## Ru(PF3) adsorbed on Ru(0001) precovered with 5.9 CO per nm², 1.02 nm² cell
RPBE//rev-vdW-DF2 results
remark: the same calculation in rev-vdW-DF2 missed its lab check on clean surfaces
formation energy (against Ru(s), HF(g), PH3(g) and H2(g)): -0.23 eV